DFT results

[r²SCAN] amorphous In-Zn oxide (In:Zn = 5:1), O atom (bonded to 2 In and 1 Zn; 2.89 Å from the defect) at interstitial H (charge -1; as a hydroxyl; nearest metals In at 2.6 Å, In at 2.6 Å, In at 2.7 Å, Zn at 2.9 Å and In at 2.9 Å) (remark: such values missed their lab check; a learned potential made the glass; it may ionize in a larger cell; metals trap two of the electrons, and in HSE06 such forms are almost never as stable as charge +1; includes a lasting rearrangement of the glass; the sign means little, as η is near 1): C_Q(¹⁷O) = -3.82 MHz, η (EFG) = 0.94
[r2SCAN+rVV10] hydroxylated Al₂O₃(0001) of the α phase, with 15.3 bridging OH groups per nm², reaction O-H* + O-Sn(OH)3* → (O)2Sn(OH)2* + H2O (condensation; following O-H* + SnCl4 → O-SnCl3* + HCl and then O-SnCl3* + H2O → O-SnCl2(OH)* + HCl and then O-SnCl2(OH)* + H2O → O-SnCl(OH)2* + HCl and then O-SnCl(OH)2* + H2O → O-Sn(OH)3* + HCl; the grafted Sn is bonded to one O and two OH of the surface), cell area 1.37 nm² (remark: charges from the smooth valence density): Bader charge on the reacting Sn atom in the transition state = 2.54 e
[HSE06] a Ga vacancy near the interface of pseudomorphic Al0.5Ga0.5N on GaN(0001), 4.2 Å into the GaN from interface 2, the N face, (000-1), of GaN against Al0.5Ga0.5N, at a site bonded to 4 N (remark: one site in one model): total spin moment in charge state -2 = 1 μB, R_min(N-N) across the vacancy (charge -2) = 3.47 Å, maximum Hirshfeld spin moment on a single atom (N), charge state -2 = 0.74 μB
[HSE06] missing O atom near the interface of a Si₄O₅N₂ film on Si(001), 0.3 Å into the amorphous Si4O5N2 from interface 1, total charge 0, reaction: Si-Si + H2S → Si-SH + H-Si (remark: one path at one site in one model; not checked against measurements): Ea,fwd = 2.25 eV, backward barrier = 2.32 eV, reaction energy, ΔE = -0.07 eV
[r²SCAN] •Si≡SiO2 dangling-bond center close to the interface between SiO₂ and (110)-oriented Si₀.₇₅Ge₀.₂₅ biaxially strained to Si, 1.4 Å into the amorphous SiO2 from interface 1, total charge 0, reaction: Si-Cl + H2O → Si-OH + HCl (remark: one path at one site in one model; not checked against measurements): reaction energy, ΔE = -0.03 eV
[HSE06] wurtzite AlN (space group P63mc), B on Al's site next to Ca on Al's site, charge 0, spin 1/2, about Cs symmetry, nucleus: Al with 4 N at 1.82 to 1.91 Å, 1.91 Å from the atom with the most spin, mean of 2 alike: ²⁷Al quadrupolar coupling constant = 5.55 MHz, quadrupole asymmetry parameter = 0.49, integrated spin magnetization in the atom's Voronoi volume = 0.000 electrons, s-orbital spin population in the atom's PAW sphere = -0.003 electrons, Np↑ − Np↓ in the atom's PAW sphere = -0.005 electrons, integrated d spin density inside the atomic PAW sphere = 0.004 electrons
[PBEsol on r2SCAN geometries] intermetallic Ni₂Al₃ (space group P3̄m1), vacancy-mediated migration of Ta, on the Ni sublattice, in a pair with one Ni vacancy (remark: not checked against measurements; may not be converged with the cell's size): binding energy of the solute–vacancy pair (positive values mean binding) = 1.43 eV
[DD-PBE0 on HSE06 geometries] diamond-cubic germanium (space group Fd3̄m), Co_Ge center, at the measured lattice, charge -2, spin 3/2, about Td symmetry, nucleus: Ge with 4 Ge at 2.44 to 2.45 Å, 6.18 Å from the atom with the most spin, mean of 12 alike (remark: the isotropic part lacks core polarization): isotropic component of the germanium-73 hyperfine tensor = -3.95 MHz, b(⁷³Ge) (hyperfine tensor with A∥ = a + 2b) = -0.26 MHz